{"compound": "Ti2CoCu", "space_group": "P4/mmm", "method": "BLYP", "magnetic moment per atom [μ_B/atom]": 0.06}